Computed values

Task: estimate the DSH result for K$_2$AgAuO$_2$ (C2/m, No. 12).
Answer: calculated minimum direct band gap 4.057 eV

Q: What does r2SCAN+D3(BJ) give for C$_{11}$H$_{17}$NO$_3$ (P1, No. 1) (+1.5% uniaxial strain along [001], other dimensions held)?
A: The calculated minimum direct band gap is 4.652 eV.